Calculated properties

bulkward diffusion of N at C54-phase TiSi2(131) (Si/Ti termination), axes a < b < c, the most weakly bound atom of an adsorbed layer of 5.4 N atoms/nm² (4 per cell), with the others left on the surface, from its most stable site on the surface to that up to 2.15 Å deep
functional: RPBE + harmonic transition-state theory on rescaled rev-vdW-DF2 geometries and vibrations
remark: not checked against measurements; a lower route may have been missed
log₁₀ rate constant (s⁻¹) at 200 °C: 0.5
log₁₀ rate constant (s⁻¹) at 300 °C: 2.7
log₁₀ rate constant (s⁻¹) at 400 °C: 4.3

near-surface O migration away from the bulk at stepped Ru(10-15), surface coverage of 14.8 O atoms per nm², 15 per supercell, most weakly adsorbed atom going from its most favorable site no deeper than 2.15 Å to its most favorable surface site, the rest left on the surface
functional: rev-vdW-DF2 + harmonic transition-state theory
remark: not checked against measurements; the highest saddle may be that of a move along the surface
log₁₀ rate constant (s⁻¹) at 200 °C: 5.7
log₁₀ rate constant (s⁻¹) at 300 °C: 7.0
log₁₀ rate constant (s⁻¹) at 400 °C: 7.9